Calculated properties

MgSe/MgS on Hg0.1875Cd0.8125S(001)
functional: HSE06+SOC
CBM of MgS relative to MgSe: 0.177 eV
VBM of MgSe relative to MgS: 0.586 eV
theoretical band gap E_g of MgSe: 3.53 eV
theoretical band gap E_g of MgS: 4.29 eV

P63/mmc MnAs(10-10) on F-43m ZnS(100)
functional: r2SCAN+rVV10
shortest distance across the interface: 2.28 Å
interface dipole: -1.49 eV

R-3m PdCoO2(0001) on P63mc AlN(11-20)
functional: r2SCAN+rVV10
shortest distance across the interface: 2.08 Å
interface dipole: -0.247 eV

CuAlO₂(011̄2) [R3̄m] with a GeTe(100) [Fm3̄m] overlayer
functional: r2SCAN+rVV10 with HSE06 band edges
VBM of GeTe relative to CuAlO₂: 1.47 eV
CBM of GeTe relative to CuAlO₂: -1.74 eV

DyH₂(111) [Fm3̄m] on top of AlN(101̄0) [P6₃mc]
functional: r2SCAN+rVV10
shortest distance across the interface: 1.66 Å
interface dipole: 0.0295 eV

Ga2Ti2O7 [I4/m]
functional: DFT (r2SCAN)
crystal density: 4.65 g/cm^3
formation energy with respect to competing phases: 12 meV atom⁻¹
cohesive energy: 5.93 eV per atom

ZrGe₂N₄ [P3̄m1]
functional: DFT (r2SCAN)
B_0: 99 GPa

Ti₂O(0001) [P3̄m1]/MgS(100) [Fm3̄m] contact
functional: r2SCAN+rVV10 with HSE06 band edges
remark: this method failed a lab check: a barrier's change between two metals on one substrate
φ_Bn: 0.0668 eV
φ_Bp: 3.77 eV

Ga₃BAs₄ [I4̄2m]
functional: DFT (r2SCAN)
formation energy per atom: -0.29 eV per atom

Nb₂Se(100) [C2/m] on top of Cu₂CdSnTe₄(101) [I4̄2m]
functional: r2SCAN+rVV10
remark: this method failed a lab check: work of separation
work of separation: 1.29 J/m2

CaF₂(111) [Fm3̄m] on top of Bi₂O₂Se(101) [I4/mmm]
functional: r2SCAN+rVV10
work of separation: 0.249 J/m2
shortest distance across the interface: 2.71 Å
interface dipole: -0.120 eV

Cu₂DySi₂ [I4/mmm]
functional: DFT (r2SCAN)
remark: 4f moments left out
total magnetic moment per atom: 0.00 Bohr magnetons per atom

CaO(100) [Fm3̄m] on top of La₂O₃(0001) [P3̄m1], coincidence cell 2
functional: r2SCAN+rVV10
work of separation: 0.966 J/m2
shortest distance across the interface: 2.33 Å
interface dipole: -0.777 eV

Cmc21 Si2N2O(110) on Fd-3m Si(110), fit 2
functional: r2SCAN+rVV10 with HSE06 band edges
VBM of Si₂N₂O relative to Si: -2.59 eV
CBM of Si₂N₂O relative to Si: 2.95 eV

In0.5Al0.125Ga0.375As/AlAs0.5625Sb0.4375 on InP(001)
functional: HSE06+SOC
CBM of AlAs₀.₅₆₂₅Sb₀.₄₃₇₅ relative to In₀.₅Al₀.₁₂₅Ga₀.₃₇₅As: 0.727 eV
VBM of In₀.₅Al₀.₁₂₅Ga₀.₃₇₅As relative to AlAs₀.₅₆₂₅Sb₀.₄₃₇₅: 0.00122 eV
theoretical band gap E_g of In₀.₅Al₀.₁₂₅Ga₀.₃₇₅As: 0.825 eV
theoretical band gap E_g of AlAs₀.₅₆₂₅Sb₀.₄₃₇₅: 1.55 eV

CdSe(101̄0) [P6₃mc] with a SiO₂(101) [P4₁2₁2] overlayer, coincidence cell 2
functional: r2SCAN+rVV10 with HSE06 band edges
VBM of SiO₂ relative to CdSe: -3.14 eV
CBM of SiO₂ relative to CdSe: 2.95 eV

P63/mmc Ti(0001) on Fd-3m C(100), fit 4
functional: r2SCAN+rVV10
remark: this method failed a lab check: work of separation
work of separation: 5.87 J/m2

Al₃Zr₈Y [P4/mmm]
functional: DFT (r2SCAN)
theoretical bandgap: 0.00 eV

InP(100) [F4̄3m] with an AlNbO₄(001) [C2/m] overlayer
functional: r2SCAN+rVV10 with HSE06 band edges
VBM of AlNbO₄ relative to InP: -4.11 eV
CBM of AlNbO₄ relative to InP: -0.381 eV

MgSe(100) [Fm3̄m] with an InGaSb₂(001) [P4̄m2] [zincblende (100)] overlayer
functional: r2SCAN+rVV10 with HSE06 band edges
VBM of InGaSb₂ relative to MgSe: 1.93 eV
CBM of InGaSb₂ relative to MgSe: -0.496 eV

Sc5Co2Bi [P4/mmm]
functional: r2SCAN+rVV10
max. atomic moment: 1.36 μ_B
saturation magnetization: 0.22 T
absolute spin polarisation at the Fermi level: 42 %
energetic preference for ferromagnetism over the lowest-lying alternative ordering: 29 meV per magnetic atom

TiN(001)/AlF₃(112̄0) (rhombohedral trifluoride type) interface
functional: r2SCAN+rVV10 with HSE06 band edges
φ_Bn: 1.72 eV

Ti(101̄1) [P6₃/mmc]/BaTiO₃(100) [P4mm] contact
functional: r2SCAN+rVV10 with HSE06 band edges
remark: this method failed a lab check: a barrier's change between two metals on one substrate
φ_Bn: 0.0365 eV
φ_Bp: 3.25 eV

NaF(100) [Fm3̄m] on top of BiVO₄(010) [Pbcn]
functional: r2SCAN+rVV10
work of separation: 0.344 J/m2
shortest distance across the interface: 2.35 Å
interface dipole: -1.47 eV

SrO₂(001) [I4/mmm] with a Ca₂GeO₄(100) [Pnma] overlayer
functional: r2SCAN+rVV10 with HSE06 band edges
VBM of Ca₂GeO₄ relative to SrO₂: -0.721 eV
CBM of Ca₂GeO₄ relative to SrO₂: 0.0271 eV

Be₂RuNi₂Tm [Cmmm], (201) surface plane, spin-unpolarized
functional: DFT-LDA
work function: 4.38 eV

KTaO3 [R-3]
functional: DD-RSH-CAM with spin-orbit coupling
theoretical difference between the lowest direct and fundamental band gaps (E_dir − E_g) in DD-RSH-CAM: 0.14 eV

W₄V₄Ti₃ScB₈C₄ [Amm2]
functional: DFT (PBEsol)
crystal density: 8.73 g/cm^3
formation energy with respect to competing phases: 27 meV atom⁻¹
DOS at E_F: 0.47 per eV per atom

BaC₆ [P6₃/mmc]
functional: DFT (r2SCAN)
formation energy per atom: -0.14 eV per atom

In(101) [I4/mmm] on top of Mg₄Nb₂O₉(0001) [P3̄c1]
functional: r2SCAN+rVV10
remark: this method failed a lab check: work of separation
work of separation: 0.613 J/m2

ErAs(100) [Fm3̄m] on top of CaS(100) [Fm3̄m], coincidence cell 2
functional: r2SCAN+rVV10
remark: this method failed a lab check: work of separation
work of separation: 0.459 J/m2

TeO₃ (tellurium(VI) oxide) [R32]
functional: r2SCAN+rVV10, without spin-orbit coupling, averaged at 300 K, over all directions
avg. m_h*: 6.84 m₀